r2SCAN on r2SCAN+rVV10 geometries gives an O atom (in C3H6O; bonded to C, and to Si of the surface; accepting an H bond from O) of reacted acetone (inserted into a surface Si-O bond) on amorphous SiO2 with 4.1 OH per nm² (coverage 0.69 per nm²) (remark: one small patch, and a learned potential made the glass; the surface is metastable, as it has a lower form; other products may be lower) a Bader charge on O in the ground state of -1.40 e, a Bader charge on O in the core-hole state, including the charge of the hole of -0.80 e and a ΔN$_{Bader}$ of the adsorbate (core-hole state minus ground state, overestimates charge transfer) of 0.27. r2SCAN on r2SCAN+rVV10 geometries predicts that an O atom (bonded to C, and to Al of the surface) of intact adsorbed HCOOH on clean α-Al$_2$O$_3$(0001) (adsorbate coverage of 0.73 per nm²) (remark: at best metastable, as a reacted form is lower) has a Bader charge on O in the ground state of -1.29 e.